Computed values

With DFT-r2SCAN, we obtain for Ga4SeTe5 [Imm2] an E_form of -0.2 eV/atom.
Calculations on GeSnSSe3 [#8] with r2SCAN+rVV10 yield an average volume per atom of 24 Å^3/atom.
With BLYP, we obtain for U2Pd2Sn [#127] a magnetic moment of 0.9 μ_B/atom.
Calculations on MgCd2ZnS4 [#111] with GAM yield a softest optical mode frequency at q = 0 (negative if unstable) of 54.39 1/cm, an orientationally averaged electronic relative permittivity εr,∞ of 4.920 and a polarization-averaged long-wavelength refractive index of 2.218.
With DFT-HSE06, we obtain for CaSeF6 [#12] a calculated min. direct gap of 6.007 eV and a 50th-percentile optical transition energy of 10.14 eV.
Calculations on Y3RhAgPdGa3 [P-6] (-0.75% uniaxial strain along [11-20]) with DFT-r2SCAN yield an average volume per atom of 20 Å^3/atom.
With SevenNet-0 (machine-learned potential), we obtain for FeCuGa2 [#123] an E_form of -0.1 eV/atom.
Calculations on BiAs5S2Te7 [#8] with DFT (LDA) (remark: doubtful: the gap is so narrow that the bands may be inverted) yield a hole eff. mass (directional harmonic avg.) of 0.203 m₀.
Calculations on BaAg2SnSe3Te [#1] ((001) in-plane biaxial strain of -1%) with DFT-r2SCAN yield a d_max from Te to its first coordination shell of 3.101 Å and a strain along the (001) plane normal of 0.724 %.
Calculations on TiMoIr4Ag2 [#115] with DFT-HSE06 yield an average volume per atom of 15 Å^3/atom.
With BEEF-vdW, we obtain for TiSn2SSe5 [#156] a hole eff. mass (directional harmonic avg.) of 0.948 m₀.
With PET-OMat-S (machine-learned potential), we obtain for TaNbN [#129] (remark: without LO-TO splitting) an ω_max(Γ) of 576 1/cm.
With DFT-HSE06, we obtain for Si3Ge7 [#119] (+0.8% strain applied along the [100] axis) a calculated min. direct gap of 0.865 eV, a strain energy per atom of 0.515 meV per atom and a uniaxial stress σ (positive in tension) of 1.265 GPa.
With EAM (force field), we obtain for Au8Ag3 [C2/m] (-1.5% biaxial strain in the (001) plane) an average volume per atom of 17 Å^3/atom.
Calculations on Ag2O3 (silver sesquioxide) [#43] (+2% biaxial strain parallel to (100), zero out-of-plane strain) with DFT-PBEsol yield a hole eff. mass (directional harmonic avg.) of 3.069 m₀, a strain energy per atom of 5.701 meV per atom and a ⟨σ∥⟩ (tension positive) of 3.981 GPa.
With MACE-MPA-0 (machine-learned potential), we obtain for Sc2FeIr2CoAl2 [#115] (remark: without LO-TO splitting) an ω_max(Γ) of 317 1/cm.
Calculations on Sn3P4 [#215] with revTPSS yield an average volume per atom of 25 Å^3/atom.
Calculations on Y2GaAlN4 [C2/m] with DFT-PBEsol (remark: doubtful) yield a CBM effective mass of 0.36 m₀.
Calculations on RbIrBiO6 [#149] with vdW-DF-C09 yield a density of states within about 0.2 eV of the Fermi energy of 0.682 states/eV per atom, a spin polarisation near the Fermi level of 35.95 % and a highest spin moment of any atom of 0.454 Bohr magnetons.
Calculations on Fe4CoNi2 [#42] with DFT-HSE06 yield a calculated band gap of 0.0 eV.
With DFT-PBEsol, we obtain for In2GaAs3 [#12] ((001) in-plane biaxial strain of +1%) a d_max from Ga to its first coordination shell of 3.269 Å and a strain along the (001) plane normal of -0.571 %.
Calculations on Au2AlGaSSe3 [#1] with DFT-PBEsol yield an εs of 12.
Calculations on HfCuSi [#194] with PET-OMat-S (machine-learned potential) yield a softest optical mode frequency at q = 0 (negative if unstable) of 98.55 1/cm.
Calculations on TaCo [#129] (constrained to the TaRh lattice) with optB88-vdW yield a density of states within about 0.2 eV of the Fermi energy of 1.462 states/eV per atom, an average Fermi velocity of 1.845 10⁵ m/s, a spin polarisation near the Fermi level of -63.94 % and a highest spin moment of any atom of 0.950 Bohr magnetons.